{"compound": "Ta₂W₄Ru intermetallic", "space_group": "R-3m", "method": "PET-OMat-S (machine-learned potential)", "lowest optical phonon at the zone centre (negative if imaginary) [cm⁻¹]": 124.1}
{"compound": "Ti₂IrRh intermetallic", "space_group": "Fm-3m", "method": "rMS-RPBEl", "formation energy [eV/atom]": -0.81}